PBEsol+D3(BJ) gives ordered Mg0.5Cd0.5Se (R-3m) a relative energy vs. the P-6m2 polymorph of -85.91 meV atom⁻¹.
TM gives SrAuBi (P4/nmm) (remark: doubtful: it includes the strain energy of another functional's geometry) a relative energy vs. the P-6m2 polymorph of 20.61 meV atom⁻¹.
DFT (LDA) gives 1T-TaS2 (remark: doubtful: it includes the strain energy of another functional's geometry) a relative energy vs. the P-6m2 polymorph of 23.15 meV atom⁻¹.